DFT results

Q: What does DFT-HSE06 give for AgCuSiS3 in Cc, #9?
A: The calculated lowest direct bandgap is 2.61 eV, the calculated band gap in the presence of spin-orbit coupling is 2.60 eV, the mass per unit volume is 4.19 g cm⁻³ and the decomposition energy (negative if stable) is 11 meV/atom.

Q: What does DFT-HSE06 give for BeSiAs2 in Pmc2_1, #26?
A: The calculated lowest direct bandgap is 1.54 eV.

Q: What does G₀W₀@r²SCAN, with the vacuum from r²SCAN give for the (001) surface plane of CaSc2O4 in Pnma, #62?
A: The IP (G0W0, most stable surface) is 7.28 eV and the one-shot GW electron affinity at the most stable facet is 1.20 eV.

Task: estimate the G₀W₀@r²SCAN (with r²SCAN's spin-orbit coupling added) result for Y2Sc2O4(OH)2Se in P63/mmc.
Answer: calculated smallest direct gap from G0W0 with spin-orbit coupling 3.25 eV and calculated minimum direct gap minus fundamental gap from G0W0 with spin-orbit coupling 0.00 eV

Task: estimate the DFT-r2SCAN result for Bi2(SO4)3 in C2/c, #15.
Answer: elongation of the Wulff shape 1.16, ECS flatness 1.26, dominant facet family's share of the equilibrium crystal shape (ECS) area 31 %, weighted surface energy of the Wulff shape 0.34 J m⁻², formation energy of a 5 nm nanoparticle -1.428 eV atom⁻¹ and particle sphericity from the Wulff construction 0.90

Q: What does DFT-r2SCAN give for Y3BeBS7 in P63?
A: The formation enthalpy is -1.77 eV atom⁻¹.

Task: estimate the DFT-r2SCAN result for CaNb2O4 in Pbcm, #57.
Answer: compression modulus 160 GPa

Q: What does HSE06 (on a learned potential's structures, which DFT didn't relax again where its forces were small, with any size correction from that potential's own relaxations, and in HSE06's lattice) give for Zn3(BO3)2 in Pnnm (ion: Cu, by: interstitial, directions: 1)?
A: The HSE06-calculated migration energy Em of Cu_i along the easiest route is 1.05 eV.